AgHgAsS3 in Cc by r2SCAN meta-GGA (remark: signs depend on the cell's orientation) -> clamped-ion electro-optic coefficient r13 -1.62 pm/V, clamped-ion electro-optic coefficient r11 -1.85 pm/V, clamped-ion electro-optic coefficient r51 -1.70 pm/V, clamped-ion electro-optic coefficient r21 2.31 pm/V, clamped-ion electro-optic coefficient r53 -0.73 pm/V, clamped-ion electro-optic coefficient r62 2.50 pm/V
ZnGa2Te3Se in P1 by r²SCAN and r²SCAN+rVV10 (remark: signs depend on the cell's orientation) -> clamped-ion electro-optic coefficient r41 4.40 pm/V, clamped-ion electro-optic coefficient r63 4.47 pm/V, clamped-ion electro-optic coefficient r52 4.36 pm/V, clamped-ion electro-optic coefficient r23 0.87 pm/V, clamped-ion electro-optic coefficient r42 0.92 pm/V, clamped-ion electro-optic coefficient r51 -0.29 pm/V
benitoite-type BaSnSi₃O₉ by r2SCAN meta-GGA (remark: signs depend on the cell's orientation) -> clamped-ion electro-optic coefficient r22 -0.31 pm/V
CrN₂ in P6̄m2 by r2SCAN meta-GGA (remark: signs depend on the cell's orientation) -> clamped-ion electro-optic coefficient r22 0.47 pm/V
Cu₂Ga₂TeS₃ in C2 by r2SCAN meta-GGA (remark: signs depend on the cell's orientation) -> clamped-ion electro-optic coefficient r43 2.09 pm/V, clamped-ion electro-optic coefficient r32 2.08 pm/V, clamped-ion electro-optic coefficient r63 1.54 pm/V, clamped-ion electro-optic coefficient r52 1.55 pm/V, clamped-ion electro-optic coefficient r41 1.58 pm/V, clamped-ion electro-optic coefficient r22 1.75 pm/V
wurtz-stannite Cu₂CdSiSe₄ by r2SCAN meta-GGA (remark: signs depend on the cell's orientation) -> clamped-ion electro-optic coefficient r33 1.82 pm/V, clamped-ion electro-optic coefficient r23 -0.59 pm/V, clamped-ion electro-optic coefficient r42 -0.57 pm/V, clamped-ion electro-optic coefficient r13 -0.62 pm/V, clamped-ion electro-optic coefficient r51 -0.59 pm/V
AgBS₂ in R3c by r2SCAN meta-GGA (remark: signs depend on the cell's orientation) -> clamped-ion electro-optic coefficient r22 -2.14 pm/V, clamped-ion electro-optic coefficient r51 1.74 pm/V, clamped-ion electro-optic coefficient r13 1.23 pm/V, clamped-ion electro-optic coefficient r33 0.57 pm/V
Cu₃TaTeS₃ in R3m by r2SCAN meta-GGA (remark: signs depend on the cell's orientation) -> clamped-ion electro-optic coefficient r33 -1.19 pm/V, clamped-ion electro-optic coefficient r13 1.17 pm/V, clamped-ion electro-optic coefficient r51 1.14 pm/V, clamped-ion electro-optic coefficient r22 0.12 pm/V
BiAl(BO₃)₂ in C2 by r2SCAN meta-GGA (remark: signs depend on the cell's orientation) -> clamped-ion electro-optic coefficient r61 0.18 pm/V, clamped-ion electro-optic coefficient r63 1.09 pm/V, clamped-ion electro-optic coefficient r41 1.18 pm/V, clamped-ion electro-optic coefficient r12 0.22 pm/V, clamped-ion electro-optic coefficient r22 1.02 pm/V, clamped-ion electro-optic coefficient r43 0.02 pm/V
Sr₂P₆O₁₇ in P2₁ by r2SCAN meta-GGA (remark: signs depend on the cell's orientation) -> clamped-ion electro-optic coefficient r22 0.19 pm/V, clamped-ion electro-optic coefficient r32 -0.08 pm/V, clamped-ion electro-optic coefficient r61 -0.07 pm/V, clamped-ion electro-optic coefficient r63 0.08 pm/V, clamped-ion electro-optic coefficient r41 0.09 pm/V, clamped-ion electro-optic coefficient r12 -0.07 pm/V
MgZnS₂ in P3m1 by r2SCAN meta-GGA (remark: signs depend on the cell's orientation) -> clamped-ion electro-optic coefficient r22 0.90 pm/V, clamped-ion electro-optic coefficient r13 -0.37 pm/V, clamped-ion electro-optic coefficient r51 -0.37 pm/V, clamped-ion electro-optic coefficient r33 0.45 pm/V
InAlTe₃ in Cc by r²SCAN and r²SCAN+rVV10 (remark: signs depend on the cell's orientation) -> clamped-ion electro-optic coefficient r33 10.9 pm/V, clamped-ion electro-optic coefficient r11 -5.36 pm/V, clamped-ion electro-optic coefficient r62 3.65 pm/V, clamped-ion electro-optic coefficient r21 3.66 pm/V, clamped-ion electro-optic coefficient r23 -2.88 pm/V, clamped-ion electro-optic coefficient r42 -2.61 pm/V
LaInTeO₆ in P312 by r2SCAN meta-GGA (remark: signs depend on the cell's orientation) -> clamped-ion electro-optic coefficient r22 0.21 pm/V, clamped-ion electro-optic coefficient r41 0.00 pm/V
Mg₃TeO₆ in R3 by r2SCAN meta-GGA (remark: signs depend on the cell's orientation) -> clamped-ion electro-optic coefficient r33 0.59 pm/V, clamped-ion electro-optic coefficient r13 0.02 pm/V, clamped-ion electro-optic coefficient r11 0.43 pm/V, clamped-ion electro-optic coefficient r22 -0.38 pm/V, clamped-ion electro-optic coefficient r41 0.00 pm/V, clamped-ion electro-optic coefficient r51 0.02 pm/V
Ag₂O₃ in Fdd2 by r2SCAN meta-GGA (remark: signs depend on the cell's orientation) -> clamped-ion electro-optic coefficient r33 -5.56 pm/V, clamped-ion electro-optic coefficient r51 -2.78 pm/V, clamped-ion electro-optic coefficient r42 1.44 pm/V, clamped-ion electro-optic coefficient r23 1.00 pm/V, clamped-ion electro-optic coefficient r13 -1.73 pm/V
ZnSiSb2 in I-42d by r²SCAN and r²SCAN+rVV10 (remark: signs depend on the cell's orientation) -> clamped-ion electro-optic coefficient r63 -4.20 pm/V, clamped-ion electro-optic coefficient r41 -4.10 pm/V